First-principles data

HSEsol predicts that C10H8Br2F2N2Pd (P-1) (remark: doubtful) has a me* of 1.85 mₑ. LDA predicts that InCr4NiSe8 (F-43m) (remark: doubtful) has a near-Fermi-level density of states (DOS, window half-width ≈ 0.4 eV) of 0.482 states/eV per atom, a spin polarization near EF of 62.22 % and a maximum site-projected spin moment of 2.912 μ_B. vdW-DF2 predicts that ordered Ta0.5Nb0.5W (Fm-3m) has a near-Fermi-level density of states (DOS, window half-width ≈ 0.2 eV) of 0.786 states/eV per atom and a Fermi velocity averaged over the Fermi surface of 6.396 10⁵ m/s. PBEsol+SOC predicts that EuFCl (P4/nmm) (+2% [001] uniaxial strain) has a maximum site-projected spin moment of 6.639 μ_B and a max. abs. orbital moment on a single atom of 0.056 μ_B. r2SCAN gives BeHgGe2P4 (Fmm2) a cell volume per atom of 19.7 A^3/atom. SCAN predicts that YCoIr4 (Cmmm) (under an applied pressure of 10 GPa) has a near-Fermi-level density of states (DOS, window half-width ≈ 0.2 eV) of 1.171 states/eV per atom. HSE06 predicts that Sr4PBiS (I4mm) (under an applied pressure of 1 GPa) has a computed minimum direct band gap of 1.128 eV and a hole effective mass mh* harmonically averaged over directions of 0.488 mₑ. r2SCAN predicts that Sr4Mg4Ga3Sn (Pm) has a near-Fermi-level density of states (DOS, window half-width ≈ 0.4 eV) of 0.568 states/eV per atom.